compound; functional; charge state with the lowest formation energy at midgap E_F [e]; upper limit of the stable charge-state range [e]; q_min (stable charge states) [e]
an adatom of Bi on free-standing monolayer 2H-WSe2; dielectric-dependent range-separated hybrid r2SCAN; 0.00; 1; 0.00